* amorphous InGaZnO4 with a low mass density of 5.53 g cm⁻³, O atom (bonded to 2 In, 1 Ga and 1 Zn at 1.86 to 2.32 Å), pristine, quenched model 7: HSE06 on r²SCAN geometries (remark: such values missed their lab check; a learned potential made the glass) ¹⁷O NMR quadrupolar coupling parameter C_Q 4.68 MHz